At the r²SCAN level, LaY2Mn4Sn4 (Immm, no. 71) shows an average volume per atom of 23.5 Å^3/atom.
At the AM05 level, Na2Cu2ZrS4(010) (C2/m, no. 12) (thickness t = 3.7 Å) shows an E_vac − E_CBM of 2.76 eV.
At the PET-MAD-S 1.6 (machine-learned potential) level, Cu2ZnSiSe3Te (Cm, no. 8) shows an average volume per atom of 22.4 Å^3/atom.
At the rev-vdW-DF2 level, Pt2Cu(010) (Cmcm, no. 63) (thickness t = 11.5 Å) shows a WF of 5.58 eV.